First-principles data

formula; symmetry; method; remark; energy of formation [eV per atom]
La3Ni2Ge2; No. 71; vdW-DF-cx; doubtful: it includes the strain energy of another functional's geometry; -0.7
VPt2Se6; No. 164; r2SCAN+D3(BJ); -; -0.6
CoPt2In3; No. 164; PET-OMat-S (machine-learned potential); -; -0.2
Ga7Ge5; Cm; r²SCAN; -; 0.2
ScHf3C2S2; No. 156; vdW-DF-cx; -; -1.6
Hg2SnSiAs4; I-42m; HSE06; doubtful: it includes the strain energy of another functional's geometry; 0.0
Mo3Pd2; No. 139; PET-OMAD-S (machine-learned potential); -; 0.0
Ta8Si; No. 139; PBEsol; -; -0.1